Simulation summary

Pd<sub>Mg</sub> in rock-salt MgO (charge +2, atom: Mg with 6 O at 2.06 to 2.14 Å, 3.0 Å from the defect) was studied in HSE06 ΔSCF on r2SCAN geometries (remark: such values missed their lab check, which had only other elements; the frozen core may make Mg's shifts 10 to 20% too large), where its Mg 2p BE shift vs. pristine crystal equals 0.80 eV.